Calculated properties

Q: What does rVV10 give for trigonal iron gallium sulfide (Fe2Ga2S5) (P-3m1, #164) (remark: not the ground state; without LO-TO splitting)?
A: The highest Γ-point phonon frequency is 380 1/cm.

Q: What does SevenNet-l3i5 (machine-learned potential) give for Y3RhIn2Al3 (P-62m) (remark: without LO-TO splitting)?
A: The highest Γ-point phonon frequency is 293 1/cm.